First-principles data

polar Pca2₁ ZrO<sub>2</sub> with cation-site Sc and anion-site H fractions of 3.12% and 1.56% respectively, zero stress, single Zr<sub>31</sub>ScO<sub>63</sub>H SQS, homogeneous polarization switching via Pbcm, O ions crossing the cation planes / r2SCAN+rVV10 / average anion displacement relative to the cations: 0.701 Å / effective charge of an anion over its travel: -1.99 e
polar o-Hf<sub>0.75</sub>Zr<sub>0.25</sub>O<sub>2</sub> with 3.12% of the cations replaced by Ba and 1.56% of the O sites left vacant as compensation, zero stress, single Hf<sub>23</sub>Zr<sub>8</sub>BaO<sub>63</sub> SQS, homogeneous polarization switching via Pbcm, O ions crossing the cation planes / r2SCAN+rVV10 / average anion displacement relative to the cations: 0.669 Å / effective charge of an anion over its travel: -2.05 e
polar orthorhombic (Pca21) HfO2 with Sc on 12.5% of the cation sites and compensating vacancies on 3.12% of the O sites, (111) film at 0% biaxial strain, one quasi-random Hf28Sc4O62 cell, uniform polarization reversal with oxygen crossing the cation planes, through Pbcm / r2SCAN+rVV10 / average anion displacement relative to the cations: 0.743 Å / effective charge of an anion over its travel: -2.02 e
AlN:P (wurtzite, 2.08% of anion sites substituted), homogeneous ferroelectric switching via the layered hexagonal (h-BN-like) state, Al<sub>48</sub>PN<sub>47</sub> supercell, zero external stress / r2SCAN+rVV10 / average anion displacement relative to the cations: 1.184 Å / effective charge of an anion over its travel: -2.97 e
wz-AlN:Sr,Zr with 8.33% Sr and 8.33% Zr as percentages of all cation sites, stress-free, single Al<sub>40</sub>Sr<sub>4</sub>Zr<sub>4</sub>N<sub>48</sub> special quasirandom structure, collective polarization reversal through the hexagonal-BN-like intermediate / r2SCAN+rVV10 / average anion displacement relative to the cations: 1.172 Å / effective charge of an anion over its travel: -3.00 e
cation-codoped polar orthorhombic Hf<sub>0.5</sub>Zr<sub>0.5</sub>O<sub>2</sub> containing Ba (6.25% of cation sites) and W (6.25% of cation sites), zero stress, single Hf<sub>14</sub>Zr<sub>14</sub>Ba<sub>2</sub>W<sub>2</sub>O<sub>64</sub> SQS, homogeneous polarization switching via Pbcm, O ions crossing the cation planes / r2SCAN+rVV10 / average anion displacement relative to the cations: 0.849 Å / effective charge of an anion over its travel: -2.02 e